{"formula": "BaMgSbH", "sg": "P4/nmm, #129", "xc": "DFT (PBEsol)", "mean electron effective mass [m_e]": 0.43}
{"formula": "Pd₄In", "sg": "Imma, #74", "case": "fixed Au₄In cell", "xc": "r²SCAN+rVV10", "density of states within about 0.2 eV of the Fermi level [states/eV per atom]": 0.844}
{"formula": "Ti5WPt4", "sg": "P4/mmm", "xc": "r2SCAN meta-GGA", "density of states within about 0.2 eV of the Fermi level [states/eV per atom]": 1.003}
{"formula": "La6Co2Pd", "sg": "P-31m", "case": "P-31m order with 67% unlike pairs", "xc": "r2SCAN meta-GGA", "volume [Å³/atom]": 33.1}
{"formula": "CsYCdCl₆", "sg": "P312, #149", "xc": "r2SCAN meta-GGA", "volume [Å³/atom]": 35.3}
{"formula": "Na₂AlGaTe₄", "sg": "Pc, #7", "xc": "PET-OMat-S (machine-learned potential)", "lowest optical phonon at the zone centre (negative if imaginary) [cm⁻¹]": 25.56}
{"formula": "Ta₂MnPt₉", "sg": "P4/mmm, #123", "xc": "r2SCAN meta-GGA", "transverse speed of sound in a polycrystal [km/s]": 2.425, "elastic Debye temperature [K]": 323.8}
{"formula": "AgAl3P2Se2", "sg": "P-4m2", "case": "on the lattice of AgAl3As2Se2", "xc": "HSE06 hybrid DFT", "theoretical band gap [eV]": 2.29}
{"formula": "KHSO₃", "sg": "P1̄, #2", "xc": "DFT (PBEsol)", "remark": "doubtful", "hole mass (harmonic mean over directions) [m_e]": 4.320}
{"formula": "KLiCrO₄", "sg": "I4̄, #82", "case": "+2% biaxial (001) strain at constant perpendicular cell length", "xc": "r2SCAN meta-GGA", "remark": "doubtful", "hole mass (harmonic mean over directions) [m_e]": 6.188}
{"formula": "TaNbWRu₃", "sg": "P4mm, #99", "xc": "PET-MAD-S 1.6 (machine-learned potential)", "elastic constant C44 [GPa]": 30.66, "Poisson's ratio (Hill average)": 0.403, "longitudinal speed of sound in a polycrystal [km/s]": 4.470, "transverse speed of sound in a polycrystal [km/s]": 1.800, "elastic Debye temperature [K]": 243.5}
{"formula": "HfOCl₂", "sg": "R3m, #160", "case": "at 0.5 GPa", "xc": "HSE03", "theoretical smallest direct gap [eV]": 4.050}
{"formula": "Al6NP4As", "sg": "P3m1", "xc": "WC", "remark": "doubtful: it includes the strain energy of another functional's geometry", "formation energy [eV/atom]": -0.54}
{"formula": "Ti₃Sn₂N₅", "sg": "C2/m, #12", "case": "-3% biaxial (010) strain at constant perpendicular cell length", "xc": "DFT (PBEsol)", "density of states within about 0.2 eV of the Fermi level [states/eV per atom]": 0.450, "energy relative to the unstrained cell [meV/atom]": 21.13, "mean in-plane stress, positive in tension [GPa]": -9.461}
{"formula": "Al₃B₂As₅", "sg": "Imm2, #44", "xc": "r2SCAN meta-GGA", "hole mass (harmonic mean over directions) [m_e]": 0.228}
{"formula": "RhTeBr", "sg": "P3m1, #156", "xc": "vdW-DF2", "hole mass (harmonic mean over directions) [m_e]": 1.039, "shear modulus (Hill average) [GPa]": 13.59, "Young's modulus (Hill average) [GPa]": 35.14, "elastic constant C11 [GPa]": 81.24, "elastic constant C12 [GPa]": 26.63}
{"formula": "SnSeTe", "sg": "I2₁2₁2₁, #24", "xc": "evGW0@r²SCAN", "theoretical smallest direct gap [eV]": 2.450}
{"formula": "WHfSi₃C₅", "sg": "P3m1, #156", "xc": "GAM", "remark": "doubtful: it includes the strain energy of another functional's geometry", "formation energy [eV/atom]": 0.46}
{"formula": "C16H11IO", "sg": "P1", "xc": "RS-DDH", "theoretical smallest direct gap [eV]": 3.901}
{"formula": "Cs₂AlGaC₄O₁₂", "sg": "P1̄, #2", "case": "uniaxial strain ε = +1% along [100]", "xc": "r2SCAN meta-GGA", "onset of strong absorption (10 per μm) [eV]": 5.887, "reflectance at 589 nm [%]": 6.396, "refractive index at 589 nm": 1.677, "extinction coefficient at 589 nm": 0.000, "refractive index at 193 nm": 1.990, "extinction coefficient at 193 nm": 0.284}
{"formula": "Co3AuSn6", "sg": "R-3m", "xc": "r2SCAN meta-GGA", "density [g/cm³]": 9.325, "mean distance to the nearest neighbour [Å]": 2.623, "lattice constant a [Å]": 4.182, "lattice constant c [Å]": 38.31, "mean distance from the Co site to its 8 nearest neighbours [Å]": 2.646}
{"formula": "CaAg₂", "sg": "Imma, #74", "case": "biaxially strained by +2% in the (001) plane", "xc": "r2SCAN meta-GGA", "longest distance from Ca to its first shell of neighbours [Å]": 4.034, "strain normal to the (001) plane [%]": -2.110}
{"formula": "Ta3W4", "sg": "I4/mmm", "xc": "HSE06 hybrid DFT", "theoretical band gap [eV]": 0.00}
{"formula": "Ba5Bi2OSe", "sg": "P4/mmm", "xc": "HSE03", "theoretical smallest direct gap [eV]": 0.910}
{"formula": "Ag₂CdZn₃Ga₂S₈", "sg": "P1, #1", "xc": "DFT-LDA", "hole mass (harmonic mean over directions) [m_e]": 0.446}
{"formula": "SrCa3Pt2Pd", "sg": "R-3m", "case": "R-3m order with 25% unlike pairs", "xc": "PET-OMat-S (machine-learned potential)", "formation energy [eV/atom]": -0.74}
{"formula": "MgPb₃Sn₂S₆", "sg": "P3m1, #156", "case": "fixed MgPb₃Sn₂Se₆ cell", "xc": "PBE0", "theoretical smallest direct gap [eV]": 2.046}
{"formula": "ruthenium tetroxide", "sg": "C2/c, #15", "case": "at 2 GPa", "xc": "TASK", "remark": "doubtful", "hole mass (harmonic mean over directions) [m_e]": 4.699}
{"formula": "Cs₂ScCl₅", "sg": "P4/mmm, #123", "xc": "DFT (PBEsol)", "static dielectric constant": 7.4}
{"formula": "SrNa₂SiTe₄", "sg": "I222, #23", "xc": "DFT (PBEsol)", "lowest optical phonon at the zone centre (negative if imaginary) [cm⁻¹]": -27.16}
{"formula": "EuIr2SiGe", "sg": "P4/nmm", "xc": "PBE+U", "volume [Å³/atom]": 18.4}
{"formula": "FePd₈Cu₂", "sg": "C2/m, #12", "case": "+2% biaxial (001) strain at constant perpendicular cell length", "xc": "HSE06 hybrid DFT", "density of states within about 0.4 eV of the Fermi level [states/eV per atom]": 0.401, "spin polarisation near the Fermi level [%]": -48.39, "largest spin moment on one atom [μB]": 3.892}